DFT results

Compound  Space group  System  Functional  Remark  Total energy with respect to the P-3m1 configuration with 0% unlike-atom pairs [meV per atom]
HfNbAlC  P-3m1  P-3m1 order with 17% unlike pairs  PW91  doubtful: it includes the strain energy of another functional's geometry  -5.535
TiTaAlC  P6₃mc  -  RPBE  doubtful: it includes the strain energy of another functional's geometry  -34.23
HfTaAlC  P-3m1  P-3m1 order with 17% unlike pairs  TPSS  doubtful: it includes the strain energy of another functional's geometry  -16.52
HfVAlC  P3m1  P3m1 order with 50% unlike pairs  vdW-DF-cx  doubtful: it includes the strain energy of another functional's geometry  -2.951
TiNbAlC  P-3m1  P-3m1 order with 17% unlike pairs  PET-MAD-S 1.6 (machine-learned potential)  -  -15.02
TaWCrC  P3m1  -  WC  doubtful: it includes the strain energy of another functional's geometry  -8.095